[DFT (PBEsol)] orthorhombic MnCo2 (#69): density = 8.939 g/cc, mean distance to the closest neighbouring atom = 2.399 Å, cell length a = 2.717 Å, length of lattice vector b = 3.975 Å, lattice parameter c = 11.89 Å, mean bond length at the Co site for 8-fold coordination = 2.406 Å
[DFT (r2SCAN)] orthorhombic CuNiO2 (#47), 3/3 superlattice: density = 6.299 g/cc, mean distance to the closest neighbouring atom = 1.890 Å, cell length a = 2.799 Å, length of lattice vector b = 2.871 Å, lattice parameter c = 15.18 Å, mean bond length at the Cu site for 4-fold coordination = 1.929 Å
[DFT (r2SCAN)] D022 VPd3 (I4/mmm): density = 10.59 g/cc, mean distance to the closest neighbouring atom = 2.728 Å, cell length a = 3.858 Å, lattice parameter c = 7.801 Å, mean bond length at the Pd site for 12-fold coordination = 2.738 Å; vs measured: a = 3.847, c = 7.753 Å (D022)
[r2SCAN+D3(BJ)] trigonal Ga4TeSeS2 (#156), 3/3 superlattice: density = 4.675 g/cc, mean distance to the closest neighbouring atom = 2.429 Å, cell length a = 3.755 Å, lattice parameter c = 47.95 Å, mean bond length at the Te site for 3-fold coordination = 2.578 Å, mean bond length at the Se site for 3-fold coordination = 2.454 Å
[DFT (r2SCAN)] PdPtAuZn (P4/mmm), 1 + 1 superlattice: density = 15.32 g/cc, mean distance to the closest neighbouring atom = 2.757 Å, cell length a = 4.000 Å, lattice parameter c = 7.642 Å, mean bond length at the Pd site for 12-fold coordination = 2.781 Å, mean bond length at the Pt site for 12-fold coordination = 2.792 Å
[hybrid DFT (HSE06)] tetragonal AlSe (#139): density = 4.427 g/cc, mean distance to the closest neighbouring atom = 2.465 Å, cell length a = 3.842 Å, lattice parameter c = 10.77 Å, mean bond length at the Se site for 5-fold coordination = 2.682 Å
[DFT (PBEsol)] triclinic Cs2TeSeS4 (#1): density = 3.784 g/cc, mean distance to the closest neighbouring atom = 2.496 Å, cell length a = 6.284 Å, length of lattice vector b = 6.348 Å, lattice parameter c = 7.344 Å, mean bond length at the Cs site for 9-fold coordination = 3.653 Å
[DFT (PBEsol)] tetragonal CrRu3Zn2 (#123): density = 10.37 g/cc, mean distance to the closest neighbouring atom = 2.539 Å, cell length a = 2.920 Å, lattice parameter c = 9.121 Å, mean bond length at the Ru site for 8-fold coordination = 2.565 Å
[DFT (r2SCAN)] orthorhombic ZrPdPtSiGe (#21), 2/2 superlattice: density = 9.875 g/cc, mean distance to the closest neighbouring atom = 2.495 Å, cell length a = 5.660 Å, length of lattice vector b = 10.17 Å, lattice parameter c = 11.53 Å, mean bond length at the Si site for 5-fold coordination = 2.401 Å
[DFT (r2SCAN)] orthorhombic HfPb2 (#63): density = 13.13 g/cc, mean distance to the closest neighbouring atom = 3.096 Å, cell length a = 4.295 Å, length of lattice vector b = 15.81 Å, lattice parameter c = 4.418 Å, mean bond length at the Pb site for 12-fold coordination = 3.311 Å
[DFT (r2SCAN)] tetragonal Os8AlGa (#83), 1/1 superlattice: density = 19.04 g/cc, mean distance to the closest neighbouring atom = 2.673 Å, cell length a = 6.071 Å, lattice parameter c = 3.830 Å, mean bond length at the Al site for 12-fold coordination = 2.712 Å, mean bond length at the Ga site for 12-fold coordination = 2.729 Å
[DFT (PBEsol)] MnTe (Fm-3m) (remark: not the ground state): density = 6.940 g/cc, mean distance to the closest neighbouring atom = 2.795 Å, cell length a = 5.590 Å, mean bond length at the Mn site for 6-fold coordination = 2.795 Å; vs measured: MnTe (hexagonal, P63/mmc): density 6 g/cm³ (298 K)
[DFT (r2SCAN)] Ba2CuAgSb2 (P-6m2), 1 + 1 superlattice: density = 6.226 g/cc, mean distance to the closest neighbouring atom = 3.027 Å, cell length a = 4.745 Å, lattice parameter c = 9.433 Å, mean bond length at the Cu site for 3-fold coordination = 2.739 Å, mean bond length at the Ag site for 3-fold coordination = 2.739 Å
[DFT (r2SCAN)] rhombohedral Hf2CTe (#160): density = 11.76 g/cc, mean distance to the closest neighbouring atom = 2.473 Å, cell length a = 3.504 Å, lattice parameter c = 19.78 Å, mean bond length at the Te site for 6-fold coordination = 2.941 Å
[DFT (r2SCAN)] tetragonal TaAu4Ag (#123): density = 17.07 g/cc, mean distance to the closest neighbouring atom = 2.875 Å, cell length a = 2.938 Å, lattice parameter c = 12.14 Å, mean bond length at the Ta site for 12-fold coordination = 2.883 Å
[DFT (r2SCAN)] HfInN2 (P4/mmm), 1 + 1 superlattice: density = 10.74 g/cc, mean distance to the closest neighbouring atom = 2.302 Å, cell length a = 3.255 Å, lattice parameter c = 4.687 Å, mean bond length at the Hf site for 6-fold coordination = 2.316 Å, mean bond length at the In site for 6-fold coordination = 2.316 Å